Computed values

[HSE06 hybrid DFT] (NO)(PF6) (R3, no. 146): calculated electronic band gap = 4.2 eV
[r2SCAN meta-GGA] VS2 (I-4m2): 58.4 nm reflectivity calculated with time-dependent DFT = 27.6 %, 30.4 nm reflectivity calculated with time-dependent DFT = 0.12 %, TDDFT absorption depth at 58.4 nm = 9.2 nm, TDDFT absorption depth at 30.4 nm = 92.1 nm
[r2SCAN meta-GGA] Ga5Al7O16 (P63/mmc): shear modulus of elasticity = 82 GPa, Young's modulus of elasticity = 209 GPa
[HSE06 hybrid DFT] Ra2PbTiO6 (Amm2, no. 38): calculated minimum direct band gap = 2.00 eV
[Boltzmann equation in r²SCAN+rVV10] Cu3VSeS3 (Cmc21): off-diagonal share of the lattice thermal conductivity at 300 K from r2SCAN Boltzmann transport = 0.84 %, κL anisotropy (max/min) at 300 K from the r²SCAN phonon BTE = 1.08, smallest eigenvalue of the κL tensor at 300 K (r2SCAN-BTE) = 8.82 W/mK, average relative linewidth ⟨Γ/ω⟩ at 300 K from the r2SCAN phonon Boltzmann equation = 1.23 %, average κL at 300 K (BTE, r2SCAN) = 9.20 W/mK, average lattice thermal conductivity at 300 K for a grain size of 50 nm (r2SCAN+rVV10) = 3 W/mK
[r2SCAN meta-GGA] DySb (Fm-3m): crystallographic density Dx = 7.97 g/cm^3, formation energy with respect to competing phases = -308 meV atom⁻¹, density of states at the Fermi level = 0.11 per eV per atom
[r2SCAN meta-GGA] SrCoSiH(101) (P4/nmm, no. 129), no spin: workfunction = 3.9 eV
[r²SCAN+rVV10] MgMoN2 (P63/mmc): crystallographic density Dx = 6.42 g/cm^3, formation energy with respect to competing phases = -239 meV atom⁻¹, cohesion energy = 5.48 eV per atom
[strained cells' stresses (r²SCAN+rVV10)] CdTe2 (Pa-3, no. 205), temperature: 900, bands: hse06, carriers: electrons, doping: 19: longitudinal elastic modulus (AMSET input) = 71 GPa
[r²SCAN+rVV10] ZnSeO4 (I-4, no. 82): crystallographic density Dx = 3.62 g/cm^3, formation energy with respect to competing phases = 57 meV atom⁻¹, cohesion energy = 3.66 eV per atom
[r²SCAN+U] TiTaO4 (I4_1md, no. 109): shear modulus of elasticity = 102 GPa, Young's modulus of elasticity = 266 GPa
[r2SCAN meta-GGA] MgCd2As2 (I4_1/acd, no. 142): formation energy from the elements = -0.4 eV per atom
[a photodiode's simulation (drift-diffusion, with HSE06's gap and AMSET on r²SCAN's bands)] ordered Ga0.5Al0.5N (I-42d, no. 122), wavelength: 193, thickness: 2000, diameter: 80, bias: 5, gap: HSE06, bands: semilocal: bandwidth (BW) as a photodiode = 14.22 GHz, QE at 193 nm = 100 %, product of 3 dB bandwidth and QE = 14.22 GHz, photocurrent density at saturation = 1497.6 A/cm²
[B3LYP] NaLiMgAlBTe5 (C222_1, no. 20): net magnetization = 0.0 μB/atom
[r²SCAN+U] KNaNi2O4 (C2/m, no. 12): calculated electronic band gap = 0.8 eV
[r2SCAN meta-GGA] Pa3Tc2RhSn3 (C2/m, no. 12): shear modulus of elasticity = 37 GPa, Young's modulus of elasticity = 98 GPa
[strained cells' stresses (r²SCAN)] CuAu3O6 (P1, no. 1), temperature: 900, bands: hse06, carriers: electrons, doping: 19: longitudinal elastic modulus (AMSET input) = 168 GPa
[r2SCAN meta-GGA] WB3 (P-3m1, no. 164): formation energy from the elements = -0.3 eV per atom
[r2SCAN meta-GGA] Mg6Pd3Sn (P-3m1): net magnetization = 0.0 μB/atom
[r2SCAN meta-GGA] CdZnGe2AsP3 (P1), (31-3) surface: surface energy σ = 0.8 J/m2
[r2SCAN meta-GGA] cubic antiperovskite Na3HTe: shear modulus of elasticity = 20 GPa, Young's modulus of elasticity = 48 GPa
[DFT (PBEsol)] Sc2Hg2O (Fd-3m, no. 227): shear modulus of elasticity = 30 GPa, Young's modulus of elasticity = 81 GPa
[HSE06 hybrid DFT] Zn5OS4 (I-4): calculated minimum direct band gap = 2.94 eV
[r²SCAN+rVV10] Ta2Ru4CdSn (I4_1/amd, no. 141): crystallographic density Dx = 13.24 g/cm^3, formation energy with respect to competing phases = -46 meV atom⁻¹, cohesion energy = 6.40 eV per atom